the reaction BC* → B* + C* on Ru/Si-terminated CsCl-type RuSi(110) by r2SCAN+rVV10//rev-vdW-DF2 (remark: not checked against measurements; the surface itself rearranges) => reaction energy E$_{rxn}$, non-interacting separate adsorbates 0.52 eV